formula; symmetry; system; theory; remark; result
bare 4H-polytype SiC(112̄0); -; O atom (bonded to C, and to Si of the surface) of intact adsorbed acetylacetone (enol), coverage = 0.93/nm2; HSE06 ΔSCF on r2SCAN+rVV10 geometries; "not checked against measurements; at best metastable, as a reacted form is lower"; core-level O 1s binding-energy shift (relative to O bonded to C in gaseous Hacac) -0.76 eV
perovskite SrZrO3 with 2 La for Sr and 1 Sr vacancy in 8 formula units; -; lowest arrangement found, stress-free, space group Pm; HSE06 on r2SCAN+rVV10 geometries; not checked against measurements; calculated band gap 5.40 eV
near-interfacial V_Si center in a Si₄O₅N₂-on-Si(001) stack; -; 5.1 Å deep on the Si side of interface 1, 4 Si bonds at the site; r²SCAN; "one site in one model; a nearby site is lower; a lower state of another sort isn't counted; the same calculation in HSE06 missed its lab check"; effective correlation energy U (charge -1) 0.15 eV
conversion of NH₂OH and SiH(SiH₃)(OSiH₃)₂ to SiH(ONH₂)(OSiH₃)₂ and SiH₄ in an aqueous medium; -; undissociated species, c = 1 mol/L, pure H2O as implicit solvent only; PBE0-D3(BJ)/SMD//B3LYP-D4; checked against only a few measurements; Gibbs energy of reaction at 25 °C -97.2 kJ/mol
amorphous In2O3; -; "In atom (bonded to 5 O; to 6 O without the defect; 2.46 Å from the defect) at an O vacancy (charge 0; the missing O was bonded to 4 In; nearest metals In at 2.0 Å, In at 2.2 Å, In at 2.5 Å, In at 2.5 Å and In at 3.4 Å)"; LAK on r2SCAN geometries; "such values missed their lab check, which had only other elements; a learned potential made the glass; it may ionize in a larger cell"; quadrupole coupling C_Q of ¹¹⁵In 201 MHz
single layer of NbOI₂-type NbOI₂; -; at +2% strain along the halogen-bridged axis with the other axis held, in a form with no polar shift, on the polar form's lattice; PBEsol; not checked against measurements; energy relative to the polar form 0.16 meV per 8-atom cell
(101̄0) face of GaN with no adsorbed species; -; recoil ejection of Ga from the surface, gallium at a depth of 0.82 Å from the slab's highest atom, attached through 4 Ga–N bonds, recoiling perpendicularly outward, 0 K, 0.99 nm² cell; HSE06 on r2SCAN geometries; not checked against measurements; frozen-atom removal energy (to take neutral Ga far away with every atom frozen) 10.87 eV
zinc-blende SiGe; F4̄3m; substitutional Ag impurity at the Si site (AgSi), ordered-alloy cell, N↑ − N↓ equivalent to 2 μB with defect charge +1 and 1 μB with defect charge 0; DD-r2SCAN; "the spin is unsure; such values missed their lab check"; "emission width at 0 K (electron capture at charge +1) 0.05 eV; emission width at 0 K (hole capture at charge 0) 0.05 eV"
anatase (titanium dioxide); -; substitutional Co impurity at the Ti site (CoTi), total magnetization (μB): 4 for q = -1, 3 for q = -2; HSE06; such energies were too low in their lab check; "vertical emission energy if radiative (electron capture at charge -1) 0.50 eV; vertical photoionization energy (electron release from charge -2) 2.24 eV"
adsorbate-free Si(111)-2×2 surface with adatoms; -; band of the antisymmetric Si-H stretch of SiH2 bonded to C and Si (one mode per cell) at the reacting site after the step SiH3CH3(g) → SiH2CH3* + H* (at an adatom and the nearest rest atom (bare Si and bare Si)), 1.5 nm² surface cell; r2SCAN+rVV10; "not checked against measurements; the product may have lower forms"; infrared intensity (per cell, field normal to the surface) 0.4 km/mol
F on N's site with added H near the interface of SiO2 on the polar faces of GaN; -; 3.2 Å into the GaN from its (0001) gallium-face interface with SiO₂ (interface 1); HISS; "one site in one model; shallow levels aren't counted; its depth differs with its charge"; "stable charge with the Fermi level at the VBM of GaN 3 e; stable charge with the Fermi level at the CBM of GaN 1 e"
Si₂H₆* → SiH₃SiH₂* + H* step on Si-terminated NbSi₂(101̄2) at a CH₃ precoverage of 7.8 nm⁻²; -; supercell area of 1.53 nm²; r2SCAN+rVV10//rev-vdW-DF2; "the same calculation in rev-vdW-DF2 missed its lab check on clean surfaces' barriers; the surface itself rearranges; an adsorbed state may be short-lived; it may split as it lands; the layer rearranges into a higher form than its reference, and a lower one may exist; may include a further rebuilding of the surface; only an estimate, as no saddle converged"; activation barrier from the adsorbed reactant 0.07 eV
gaseous Pd(NH2)(hfac); -; name: amido(hexafluoroacetylacetonato)palladium; ωB97M-V//ωB97X-D3(BJ); -; electronic energy of the triplet relative to the singlet 0.35 eV
unsupported 6-cation-layer ZrO₂ (101) slab cleaved from the tetragonal P42/nmc phase; -; indexed on a 3.6 × 3.6 × 5.2 Å cell, with 2 H2O taken up on each face, doped with 2 La for Zr and 1 O vacancy per 45 Å² cell, dopants in the outermost cation layer; r2SCAN+rVV10; "not checked against measurements; includes a lasting rearrangement of the host"; "mean effective coordination number of La 6.85; mean bond length of La 2.449 Å; mean Bader charge of La 2.17 e; shortest distance from La to La 3.66 Å; shortest distance from La to O vacancy 2.63 Å; mean change in the bond vectors far from the dopants 0.03 Å"
interstitially incorporated Ni in amorphous TiSi₂O₆; -; q = +2, mean over supercells; r2SCAN+rVV10 on r2SCAN geometries; "not checked against measurements; a learned potential made the glass"; barrier to migrate 10 Å from its lowest site 1.58 eV
bare (100)-oriented ZrN surface; -; ordered monolayer of the amine C4H11N (R-NH2 → RNH2*, R = butyl), surface density 3.18 molecules per nm², 1 in each cell; rev-vdW-DF2; "this kind of calculation missed its lab check; such tilts were far too large"; tilt of the tails from the surface normal 72 degrees
Mo; Im-3m; cleavage through a sheet of interstitial N in the (100) plane, 2.52 N per nm² or 1 per 4 primitive cells of the plane, neutral cell, cut between atomic planes 1.58 Å apart; r²SCAN; r2SCAN probably overstates the clean faces' magnetism; "traction (at a rigid opening of 0.25 Å) 30.9 GPa; traction (at a rigid opening of 0.45 Å) 38.5 GPa; traction (at a rigid opening of 0.57 Å) 39.5 GPa; traction (at a rigid opening of 0.65 Å) 39.1 GPa; traction (at a rigid opening of 0.9 Å) 35.2 GPa; traction (at a rigid opening of 1.4 Å) 24.8 GPa"
monoclinic hafnium oxide; -; Ti–F complex (Ti_Hf–Fᵢ), charge -2, spin 1/2, about C1 symmetry, nucleus: F with 3 Hf at 2.19 to 2.37 Å and 5 O at 2.28 to 2.52 Å, part of the defect, 3.25 Å from the atom with the most spin; PBEsol on HSE06 geometries; in a test radical the isotropic part was over 25% off the all-electron value; "isotropic ¹⁹F hyperfine coupling a 3.79 MHz; axial ¹⁹F hyperfine coupling b (A∥ = a + 2b) 3.49 MHz"
TiAlN₂; I4₁/amd; V_Ti–Br complex; r²SCAN; "not checked against measurements; the small cell strains the interstitial, raising its energy; the lone vacancy reconstructs, with one Al atom moved from its own site to a site of Ti"; "log10 of the vacancies per host atom needed to trap half of the Br (100 °C) -29.4; log10 of the vacancies per host atom needed to trap half of the Br (400 °C) -16.2; log10 of the vacancies per host atom needed to trap half of the Br (800 °C) -10.1"
ScAl; Pm3̄m; vacancy-assisted Ca migration, from substitutional Ca on the Al sublattice plus an Al vacancy, the most stable pair having Ca on an Sc site; PBEsol on r2SCAN geometries; "not checked against measurements; the whole cell distorts, so it may depend on the cell's size; an upper bound; activation energies built on it missed their lab check"; "migration barrier (in all three dimensions) 2.93 eV; top of the highest hop in which the guest moves (above the lowest guest-vacancy pair) 0.64 eV"
TiN(111), with a full layer of NH in the places of the next N; -; adsorbed product of the step N-H* + ZrCl4 → N-ZrCl3* + HCl, coverage 1.08 per nm²; r2SCAN on r2SCAN+rVV10 geometries; "an idealized termination; the product may have lower forms"; work function with the adsorbate 5.24 eV
interstitially incorporated Re in amorphous TaC; -; relaxed from the largest voids, site-averaged; PBEsol on r2SCAN geometries; "not checked against measurements; a learned potential made the glass; the glass settled further at some sites; an estimate, as the glass settled further at some sites"; solution energy (against bulk Re) -0.24 eV
the reaction AlCl3* → AlCl2* + Cl* on Al/Ru-terminated RuAl(110); -; -; r2SCAN+rVV10//rev-vdW-DF2; "the same calculation in rev-vdW-DF2 missed its lab check; it probably has a faster way to split; the slab's lower magnetic state isn't used"; "activation barrier from the adsorbed reactant 0.11 eV; energy of the transition state relative to the gas-phase reactant -2.49 eV"
N_O near the a-SiO₂/a-InGaZnO₄ interface; -; at a depth of 3.0 Å in amorphous InGaZnO₄ from interface 1, with 1 Ga, 1 In and 2 Zn nearest neighbors; HSE06; "one site in one model; this method missed its lab check"; isotropic N-14 hyperfine coupling of the atom with the most spin (charge state +4) 39.0 MHz